First-principles data

Sr3Ni4Zn4 (I-43m) | r²SCAN | ratio of the second-greatest to the greatest of the three principal plasma energies: 1 | share of sunlight that a flat surface absorbs: 39 % | transmittance of daylight through a film 200 nm thick: 0.00 % | plasmonic quality −ε1/ε2 at 555 nm: 0.44 | reflectance at 555 nm: 55 % | contrast of the reflectance between polarisations at 555 nm: 0 points